[r²SCAN] CoAl₆ in Cmcm: real part of the dielectric constant at a wavelength of 633 nm = -14, imaginary part of the dielectric function at 633 nm = 38
[r²SCAN] Ca3Cu4Ge4 in Immm: real part of the dielectric constant at a wavelength of 633 nm = 2.7, imaginary part of the dielectric function at 633 nm = 8.7
[r²SCAN] Mg₆ZnIn₂ in P6̄2m: real part of the dielectric constant at a wavelength of 633 nm = -31, imaginary part of the dielectric function at 633 nm = 30
[r²SCAN] Hf₃CuZn₁₂ in P4/mmm: real part of the dielectric constant at a wavelength of 633 nm = -9.5, imaginary part of the dielectric function at 633 nm = 21
[r²SCAN] ScHfNi₂Sn₂ in P3m1: real part of the dielectric constant at a wavelength of 633 nm = 9.7, imaginary part of the dielectric function at 633 nm = 23
[r²SCAN] ThRu₂SiC in Cmcm: real part of the dielectric constant at a wavelength of 633 nm = 5.4, imaginary part of the dielectric function at 633 nm = 19
[r²SCAN] CrIr8 in I4/mmm: real part of the dielectric constant at a wavelength of 633 nm = -13, imaginary part of the dielectric function at 633 nm = 44
[r²SCAN] Nb₂Ga₃Ge in C2/m: real part of the dielectric constant at a wavelength of 633 nm = 6.9, imaginary part of the dielectric function at 633 nm = 25
[r²SCAN] LaPd2P2 in P4/nmm: real part of the dielectric constant at a wavelength of 633 nm = 3.2, imaginary part of the dielectric function at 633 nm = 11
[r²SCAN] TiPt₈Zn₂ in C2/m: real part of the dielectric constant at a wavelength of 633 nm = -1.5, imaginary part of the dielectric function at 633 nm = 35
[r2SCAN+rVV10] Au3ZrTe4 in P-43m: real part of the dielectric constant at a wavelength of 633 nm = 14, imaginary part of the dielectric function at 633 nm = 3.8
[r²SCAN] ScMg₁₄Zn in P4/mmm: real part of the dielectric constant at a wavelength of 633 nm = -28, imaginary part of the dielectric function at 633 nm = 15
[r²SCAN] Zn₆Ga₁₂Sn in R3̄m: real part of the dielectric constant at a wavelength of 633 nm = -37, imaginary part of the dielectric function at 633 nm = 26
[r2SCAN+rVV10] La₃SnO in C2/m: real part of the dielectric constant at a wavelength of 633 nm = 0.34, imaginary part of the dielectric function at 633 nm = 15
[r²SCAN] MgAg₂Zn₂ in P4/mbm: real part of the dielectric constant at a wavelength of 633 nm = -25, imaginary part of the dielectric function at 633 nm = 34
[r²SCAN] Mn₂O₂Se in I4/mmm: real part of the dielectric constant at a wavelength of 633 nm = -5.7, imaginary part of the dielectric function at 633 nm = 1.7